Computed values

free-standing monolayer phosphorene with an Si adatom by HSE (remark: not checked against measurements) → formation energy when neutral (from diamond-structure Si) 1.85 eV
single I atom adsorbed on a suspended 2H-MoTe2 monolayer by r2SCAN+rVV10 (remark: not checked against measurements) → formation energy when neutral (from solid I) 0.54 eV
Si on Se's site in free-standing monolayer GaSe by r2SCAN+rVV10 (remark: not checked against measurements) → formation energy when neutral (from diamond-structure Si and solid Se) 3.07 eV
Sc_S defect in a free-standing 2H-MoS2 monolayer by HSE (remark: not checked against measurements) → formation energy when neutral (from hcp Sc and α-S) 1.63 eV
an adatom of Ca on free-standing monolayer 2H-WS2 by rev-vdW-DF2 (remark: depends on the cell's size; not checked against measurements) → formation energy when neutral (from fcc Ca) 0.75 eV
Si adatom on a freestanding InSe monolayer by HSE (remark: the same atoms are lower as another defect; not checked against measurements) → formation energy when neutral (from diamond-structure Si) 3.25 eV
OH on S's site in free-standing monolayer PdS2 (pentagonal) by r2SCAN+rVV10 (remark: a lower bound, as the guest's own compounds aren't counted; not checked against measurements) → formation energy when neutral (S-rich, with O from O2 gas and H from H2 gas) -0.36 eV, formation energy when neutral (Pd-rich, with O from O2 gas and H from H2 gas) -0.68 eV
single Al atom adsorbed on the Se side of free-standing 2H Janus WSSe monolayer by HSE (remark: not checked against measurements) → formation energy when neutral (from fcc Al) 2.79 eV
OH on Se's site in free-standing monolayer WSe2 (2H) under 2% biaxial compression by HSE (remark: not checked against measurements) → formation energy when neutral (from O2 gas, H2 gas and solid Se) -0.13 eV
Pt-substitutional Hf in freestanding ML 1T-PtSe2 by HSE (remark: a hybrid suits the metal reservoir poorly; a lower bound, as the guest's own compounds aren't counted; not checked against measurements) → formation energy when neutral (Pt-rich, with Hf from hcp Hf) -2.56 eV, formation energy when neutral (Se-rich, with Hf from hcp Hf) -4.11 eV
Se on S's site in free-standing monolayer SnS (puckered) by HSE (remark: a lower bound, as the guest's own compounds aren't counted; not checked against measurements) → formation energy when neutral (Sn-rich, with Se from solid Se) -0.76 eV, formation energy when neutral (S-rich, with Se from solid Se) 0.06 eV
Ti on S's site in free-standing monolayer 1T-HfS2 by HSE (remark: depends on the cell's size; the same atoms are lower as another defect; not checked against measurements) → formation energy when neutral (from hcp Ti and α-S) 4.61 eV
a vacancy of Sn beside an adatom of H in free-standing monolayer 1T-SnS2 by HSE (remark: not checked against measurements) → formation energy when neutral (from H2 gas and α-Sn) 3.58 eV
P substitutional at the O site of freestanding single-layer BiOCl by r2SCAN+rVV10 (remark: not checked against measurements) → formation energy when neutral (from black P and O2 gas) 6.22 eV
an adatom of F on free-standing monolayer GeSe (puckered) by r2SCAN+rVV10 (remark: not checked against measurements) → formation energy when neutral (from F2 gas) -2.55 eV